Ag5Sn (space group C2) was studied in r2SCAN meta-GGA, where its bulk modulus equals 94 GPa.
Within r²SCAN+rVV10, ordered Mg₀.₂₅Cd₀.₇₅Se (space group P4̄3m) is found to have a bulk modulus of 53 GPa.